CdAl4As4Se (R3m), (11-20) face, 6.1 Å thick film / hybrid DFT (HSE06) / average nearest-neighbour interatomic distance 2.438 Å / geometric slab thickness excluding atomic radii 4.627 Å / minimum distance between any two atoms 2.342 Å
Mg4Sn3 (Immm), (100) face, 6.5 Å thick film / DFT (r2SCAN) / average nearest-neighbour interatomic distance 2.991 Å / geometric slab thickness excluding atomic radii 5.398 Å / minimum distance between any two atoms 2.945 Å
InSeO3F (P-1), (001) face, 19.6 Å thick film / DFT (PBEsol) / average nearest-neighbour interatomic distance 1.854 Å / geometric slab thickness excluding atomic radii 18.65 Å / minimum distance between any two atoms 1.692 Å
NiAs-type CoSb (P63/mmc), (11-20) surface, 5.7 Å film / DFT (r2SCAN) (remark: doubtful) / average nearest-neighbour interatomic distance 2.535 Å / geometric slab thickness excluding atomic radii 3.998 Å / minimum distance between any two atoms 2.504 Å
Hf2CrB6 (P6/mmm), (10-10) face, 18.4 Å thick film / DFT (PBEsol) / average nearest-neighbour interatomic distance 1.958 Å / geometric slab thickness excluding atomic radii 16.98 Å / minimum distance between any two atoms 1.639 Å
UMoC2 (Pnma), (100) face, 11.2 Å thick film / DFT (r2SCAN) / average nearest-neighbour interatomic distance 2.141 Å / geometric slab thickness excluding atomic radii 10.04 Å / minimum distance between any two atoms 1.951 Å
In2GaP2As (Cm), (010) surface, 10.2 Å film / hybrid DFT (HSE06) / average nearest-neighbour interatomic distance 2.437 Å / geometric slab thickness excluding atomic radii 8.897 Å / minimum distance between any two atoms 2.319 Å
Cu5Al4 (I4/mmm), (110) surface, 22.2 Å film / DFT (r2SCAN) / average nearest-neighbour interatomic distance 2.534 Å / geometric slab thickness excluding atomic radii 20.32 Å / minimum distance between any two atoms 2.502 Å
MgTlO6I (P312), (11-20) face, 7.8 Å thick film / DFT (r2SCAN) / average nearest-neighbour interatomic distance 1.893 Å / geometric slab thickness excluding atomic radii 7.538 Å / minimum distance between any two atoms 1.784 Å
Y3Ag2Al (P-3m1), (10-10) face, 17.5 Å thick film / DFT (r2SCAN) / average nearest-neighbour interatomic distance 3.023 Å / geometric slab thickness excluding atomic radii 16.05 Å / minimum distance between any two atoms 2.886 Å
MgPtSn (P-62m), (10-10) surface, 17.2 Å film / DFT (r2SCAN) / average nearest-neighbour interatomic distance 2.726 Å / geometric slab thickness excluding atomic radii 16.05 Å / minimum distance between any two atoms 2.579 Å
RbK2P (Fm-3m), (110) surface, 16.8 Å film / hybrid DFT (HSE06) / average nearest-neighbour interatomic distance 3.389 Å / geometric slab thickness excluding atomic radii 15.16 Å / minimum distance between any two atoms 3.342 Å
Sc2HfGe2 (P4/mbm), (100) face, 3.6 Å thick film / DFT (r2SCAN) / average nearest-neighbour interatomic distance 2.709 Å / geometric slab thickness excluding atomic radii 2.411 Å / minimum distance between any two atoms 2.543 Å
epsilon-Ag3Sn (Pmmn), (100) face, 4.8 Å thick film / DFT (r2SCAN) / average nearest-neighbour interatomic distance 2.944 Å / geometric slab thickness excluding atomic radii 2.596 Å / minimum distance between any two atoms 2.935 Å
Hf2IrSi2 (P4/mbm), (100) face, 6.2 Å thick film / DFT (r2SCAN) / average nearest-neighbour interatomic distance 2.556 Å / geometric slab thickness excluding atomic radii 5.185 Å / minimum distance between any two atoms 2.395 Å
PdCu2Sn2 (P-6m2), (11-20) surface, 8.8 Å film / DFT (r2SCAN) / average nearest-neighbour interatomic distance 2.586 Å / geometric slab thickness excluding atomic radii 7.532 Å / minimum distance between any two atoms 2.523 Å